Computed values

Compound  Space group  Theory  Result
Y4BeI5  C2/m, #12  r²SCAN+rVV10  imaginary part of the interband dielectric function at 0.5 eV 11; imaginary part of the interband dielectric function at 0.75 eV 12; imaginary part of the interband dielectric function at 1 eV 5.5; imaginary part of the interband dielectric function at 1.25 eV 3.6; imaginary part of the interband dielectric function at 1.5 eV 2.8; imaginary part of the interband dielectric function at 2 eV 4.7
LaRh3BP  Cmcm, #63  DFT (r2SCAN)  imaginary part of the interband dielectric function at 3 eV 14; imaginary part of the interband dielectric function at 5 eV 9.0
TaBS  P-3m1  r²SCAN+rVV10  imaginary part of the interband dielectric function at 0.5 eV 27; imaginary part of the interband dielectric function at 0.75 eV 29; imaginary part of the interband dielectric function at 1 eV 22; imaginary part of the interband dielectric function at 1.25 eV 13; imaginary part of the interband dielectric function at 1.5 eV 6.6; imaginary part of the interband dielectric function at 2 eV 8.1
Sc4MgRu2Ga  R-3m, #166  DFT (r2SCAN)  imaginary part of the interband dielectric function at 0.5 eV 76; imaginary part of the interband dielectric function at 0.75 eV 52; imaginary part of the interband dielectric function at 1 eV 35; imaginary part of the interband dielectric function at 1.25 eV 21; imaginary part of the interband dielectric function at 1.5 eV 15; imaginary part of the interband dielectric function at 2 eV 17
YMg7  I4/mmm, #139  DFT (r2SCAN)  imaginary part of the interband dielectric function at 3 eV 7.1; imaginary part of the interband dielectric function at 5 eV 1.4
SrPt2Sb2  P4/nmm, #129  DFT (r2SCAN)  imaginary part of the interband dielectric function at 3 eV 8.1; imaginary part of the interband dielectric function at 5 eV 7.8
Sr2PtAu3Sn4  P-4m2, #115  DFT (r2SCAN)  imaginary part of the interband dielectric function at 3 eV 10; imaginary part of the interband dielectric function at 5 eV 6.2
YSc  Pmma  DFT (r2SCAN)  imaginary part of the interband dielectric function at 0.5 eV 26; imaginary part of the interband dielectric function at 0.75 eV 31; imaginary part of the interband dielectric function at 1 eV 30; imaginary part of the interband dielectric function at 1.25 eV 25; imaginary part of the interband dielectric function at 1.5 eV 19; imaginary part of the interband dielectric function at 2 eV 19
Mg2Au2Sn  P4/mbm, #127  DFT (r2SCAN)  imaginary part of the interband dielectric function at 0.5 eV 157; imaginary part of the interband dielectric function at 0.75 eV 75; imaginary part of the interband dielectric function at 1 eV 38; imaginary part of the interband dielectric function at 1.25 eV 27; imaginary part of the interband dielectric function at 1.5 eV 27; imaginary part of the interband dielectric function at 2 eV 21
Pt7Ag4  C2/m  DFT (r2SCAN)  imaginary part of the interband dielectric function at 0.5 eV 170; imaginary part of the interband dielectric function at 0.75 eV 86; imaginary part of the interband dielectric function at 1 eV 58; imaginary part of the interband dielectric function at 1.25 eV 40; imaginary part of the interband dielectric function at 1.5 eV 30; imaginary part of the interband dielectric function at 2 eV 18
Y6InGa2  Immm, #71  DFT (r2SCAN)  imaginary part of the interband dielectric function at 0.5 eV 36; imaginary part of the interband dielectric function at 0.75 eV 38; imaginary part of the interband dielectric function at 1 eV 35; imaginary part of the interband dielectric function at 1.25 eV 33; imaginary part of the interband dielectric function at 1.5 eV 25; imaginary part of the interband dielectric function at 2 eV 15
La2Au17  R-3m, #166  DFT (r2SCAN)  imaginary part of the interband dielectric function at 0.5 eV 120; imaginary part of the interband dielectric function at 0.75 eV 76; imaginary part of the interband dielectric function at 1 eV 44; imaginary part of the interband dielectric function at 1.25 eV 27; imaginary part of the interband dielectric function at 1.5 eV 20; imaginary part of the interband dielectric function at 2 eV 11